DFT results

PBEsol gives RuIrNi (space group P3m1) a theoretical band-gap energy of 0.00 eV.

rev-vdW-DF2 gives normal spinel Mg2TiO4 (space group Fd-3m) (remark: doubtful) a harmonic average of the effective mass of holes over crystal directions of 1.763 m0.

r2SCAN predicts that ilmenite nickel titanium oxide has a highest spin moment of any atom of 1.647 μ_B. Experimentally, it has an ordered moment of 2.25 μB (ilmenite, for Ni).

AM05 gives NbTaC (space group P3m1) an enthalpy of formation of -0.61 eV atom⁻¹.

SevenNet-l3i5 (machine-learned potential) gives SnNbBa2O6 (space group P4/mmm) an elastic constant C44 of 68.51 GPa, a VRH Poisson's ratio of 0.237, a longitudinal wave velocity of the polycrystalline aggregate of 5.677 km s⁻¹, a polycrystalline transverse sound velocity of 3.334 km s⁻¹ and a Debye temperature from elastic constants of 448.4 K.

vdW-DF-cx gives PtCrS4 (space group P2/m) a D(E) averaged from about 0.2 eV below to about 0.2 eV above EF of 0.455 states/eV per atom, a spin polarization near EF of 40.84 % and a highest spin moment of any atom of 2.691 μ_B.

PET-OMat-S (machine-learned potential) gives LiSrP (space group P-62m) a cell volume per atom of 22.5 Å³/atom.

MACE-MPA-0 (machine-learned potential) gives CoCuLi4O4 (space group P2/m) (+1% equibiaxial strain in (001)) a cell volume per atom of 9.9 Å³/atom.

LDA predicts that α-Si3N4 (space group P31c) (+3% biaxial strain in the (0001) plane, other dimensions held) has a strain energy of 30.78 meV per atom and an average in-plane stress (σxx + σyy)/2 (tensile > 0) of 15.02 GPa.

PET-OMAD-S (machine-learned potential) predicts that In2B5P7 (space group R3m) has a lowest optical-branch frequency at the BZ center (negative for an imaginary mode) of -31.51 cm⁻¹.

PBE gives Cu3Ni (space group R-3m) (-0.5% equibiaxial strain in (0001)) an a of 2.522 angstrom, a unit-cell parameter c of 25.05 angstrom, a density of 9.004 g/cm3, a ⟨dNN⟩ of 2.521 angstrom, a shortest Cu–neighbor distance in the first coordination shell of 2.520 angstrom and a first-shell Cu bond distance (max.) of 2.570 angstrom.

PBEsol gives CsCl-type osmium monosilicide (applied [110]–[001] shear of +1.5%) (remark: without LO-TO splitting) a highest Γ-point phonon frequency of 267 cm⁻¹.

PBEsol gives Zn4LaCe (space group Imm2) (-1.5% equibiaxial strain in (001)) a first-shell La bond distance (max.) of 3.930 angstrom and a strain along the (001) plane normal of 2.346 %.

r2SCAN predicts that NiPtGeSi (space group P21/m) has a D(E) averaged from about 0.2 eV below to about 0.2 eV above EF of 0.351 states/eV per atom.

PBE predicts that Ca2Si2AsP2Cl3 (space group Cm) has an enthalpy of formation of -0.82 eV atom⁻¹.

PBE gives Co2TaCu (space group P4/mmm) an enthalpy of formation of -0.09 eV atom⁻¹.

SCAN gives C14 Laves phase Ru2Zr a D(E) averaged from about 0.4 eV below to about 0.4 eV above EF of 0.934 states/eV per atom.

r2SCAN predicts that PZT 50/50 (space group P4/mmm) (initial symmetry P4/mmm) has an a of 5.710 angstrom, a unit-cell parameter c of 4.079 angstrom, a density of 8.109 g/cm3, a ⟨dNN⟩ of 2.159 angstrom and a minimum pair distance r_min around Pb sites of 2.855 angstrom.

MACE-MPA-0 (machine-learned potential) predicts that CsCl-type CoBe (remark: without LO-TO splitting) has a highest Γ-point phonon frequency of 447 cm⁻¹.

GW (G0W0@PBE) predicts that TiSiC2 (space group R3m) has a theoretical band-gap energy of 1.78 eV.

PBEsol+D3(BJ) predicts that K2SeBr6 (space group Fm-3m) has an average electron effective mass of 0.25 m0.

r2SCAN gives a sheet of PtS2 (+2% biaxial strain in its plane) an ionization potential of 6.62 eV.

PBEsol gives a sheet of TiMoTe4 (-1% uniaxial strain along a shortest lattice vector) an a of 3.246 angstrom, a b-axis length of 6.439 angstrom, a ⟨dNN⟩ of 2.730 angstrom, a z_max − z_min of the atomic positions of 4.200 angstrom, a shortest Ti–neighbor distance in the first coordination shell of 2.718 angstrom and a first-shell Ti bond distance (max.) of 3.246 angstrom.

MACE-MPA-0 (machine-learned potential) predicts that Nb3SnPb2O9 (space group P-3m1) has an enthalpy of formation of -2.04 eV atom⁻¹.